CuTaMoO6 (P21, monoclinic) by HSE → calculated least direct gap 1.47 eV
YSc2N3 (P-3m1, trigonal) by Boltzmann equation in the hybrid HSE06 → share of the lattice thermal conductivity that is tunnelling between modes at 300 K by the Boltzmann equation in HSE06 2.70 %, ratio of the best direction's lattice thermal conductivity to the worst's at 300 K by the Boltzmann equation in HSE06 1.11, lattice thermal conductivity in its worst direction at 300 K by the Boltzmann equation in HSE06 15.06 W/(m K), mean width of the phonons, as a share of their frequency, at 300 K by the Boltzmann equation in HSE06 1.68 %, mean lattice thermal conductivity in HSE06 at 300 K 16.2 W/(m K)